{"formula": "tetragonal PtScTaO6", "sg": "P4_2nm, no. 102", "xc": "r2SCAN shifted to the HSE06 gap", "n(E ⊥ c) at 589 nm": 2.37, "nc(589 nm)": 2.53}
{"formula": "monoclinic Cs2Mg3VF12", "sg": "C2/m, no. 12", "xc": "r2SCAN+U shifted to the HSE06 gap", "refractive index n at 15° from [100] (λ = 589 nm)": 1.48, "index of refraction along b at a wavelength of 589 nm": 1.49, "589 nm refractive index for polarization 50° off the c-axis": 1.50}
{"formula": "BiAsSe3", "sg": "P21/m", "xc": "r2SCAN+rVV10 shifted to the HSE06 gap", "refractive index n at 5° from [100] (λ = 589 nm)": 4.45, "index of refraction along b at a wavelength of 589 nm": 5.82, "refractive index n for 589 nm light polarised almost normal to the a–b plane": 5.55}
{"formula": "LaMnInS3", "sg": "P21/m", "xc": "r2SCAN+rVV10 shifted to the HSE06 gap", "refractive index n at 11° from [100] (λ = 589 nm)": 2.91, "index of refraction along b at a wavelength of 589 nm": 2.92, "589 nm refractive index for polarization 21° off the c-axis": 3.03}
{"formula": "orthorhombic SrCaMgAsP", "sg": "Cmc2_1, no. 36", "xc": "r2SCAN+rVV10 shifted to the HSE06 gap", "refractive index along the a axis at 589 nm": 3.12, "index of refraction along b at a wavelength of 589 nm": 3.13, "nc(589 nm)": 3.06}
{"formula": "monoclinic K4U3O8(AsO4)2", "sg": "P2_1/c, no. 14", "xc": "r2SCAN shifted to the HSE06 gap", "index of refraction along b at a wavelength of 589 nm": 1.81, "refractive index n for 589 nm light polarised almost normal to the a–b plane": 1.83, "refractive index n at 4° from [100] (λ = 589 nm)": 1.85}
{"formula": "orthorhombic YAgSeS", "sg": "Cmm2, no. 35", "xc": "r2SCAN shifted to the HSE06 gap", "refractive index along the a axis at 589 nm": 2.91, "index of refraction along b at a wavelength of 589 nm": 2.96, "nc(589 nm)": 2.90}
{"formula": "tetragonal PH4I", "sg": "P4/nmm, no. 129", "xc": "r2SCAN+rVV10 shifted to the HSE06 gap", "n(E ⊥ c) at 589 nm": 2.10, "nc(589 nm)": 2.13}
{"formula": "triclinic InGaS3", "sg": "P1, no. 1", "xc": "r2SCAN+rVV10 shifted to the HSE06 gap", "refractive index n at 19° from [100] (λ = 589 nm)": 2.62, "principal refractive index at 589 nm (22° from b)": 2.64, "589 nm refractive index for polarization 26° off the c-axis": 2.75}
{"formula": "tetragonal Sn2OF2", "sg": "P4_2/nmc, no. 137", "xc": "r2SCAN shifted to the HSE06 gap", "n(E ⊥ c) at 589 nm": 2.27, "nc(589 nm)": 2.28}
{"formula": "monoclinic C2HAgN4O2", "sg": "P2_1/c, no. 14", "xc": "r2SCAN+rVV10 shifted to the HSE06 gap", "refractive index n at 14° from [100] (λ = 589 nm)": 1.74, "589 nm refractive index for polarization 15° off the c-axis": 2.20, "index of refraction along b at a wavelength of 589 nm": 2.23}
{"formula": "triclinic LuPSe4", "sg": "P-1, no. 2", "xc": "r2SCAN+rVV10 shifted to the HSE06 gap", "589 nm refractive index for polarization 24° off the c-axis": 2.63, "principal refractive index at 589 nm (19° from b)": 2.78, "refractive index at 589 nm for light polarized almost perpendicular to the bc plane": 2.94}
{"formula": "monoclinic BiAlO3", "sg": "P2_1/c, no. 14", "xc": "r2SCAN shifted to the HSE06 gap", "index of refraction along b at a wavelength of 589 nm": 2.05, "589 nm refractive index for polarization 14° off the c-axis": 2.08, "refractive index n at 42° from [100] (λ = 589 nm)": 2.16}
{"formula": "tetragonal NbVO5", "sg": "P4/nmm, no. 129", "xc": "r2SCAN shifted to the HSE06 gap", "n(E ⊥ c) at 589 nm": 2.34, "nc(589 nm)": 2.27}
{"formula": "alpha-manganese molybdate", "sg": "C2/m, no. 12", "xc": "r2SCAN+U shifted to the HSE06 gap", "index of refraction along b at a wavelength of 589 nm": 2.11, "refractive index n at 45° from [100] (λ = 589 nm)": 2.12, "589 nm refractive index for polarization 29° off the c-axis": 2.16, "observed": "refractive index = 2.11 (mean index, strongly birefringent)"}
{"formula": "Ca4Ta2O9", "sg": "P63/m", "xc": "r2SCAN shifted to the HSE06 gap", "n(E ⊥ c) at 589 nm": 1.94, "nc(589 nm)": 1.83}